Simulation summary

| crystal | space group | case | functional | tensile surface stress averaged over directions [N/m] |
|---|---|---|---|---|
| YAg | Pm-3m | (111) surface, ending in half a plane of Ag over Y | r²SCAN | 1.4 |
| AuTe2Cl(001) | Cmcm | terminated by Te over AuCl | r2SCAN+rVV10 | -0.6 |
| Ag3BiTe4(001) | C2/m | terminated by a half layer of AgBi over Te | r2SCAN+rVV10 | -0.5 |
| LiHg3 | P63/mmc | (10-11) surface, ending in 2 Hg over LiHg | r²SCAN | 0.7 |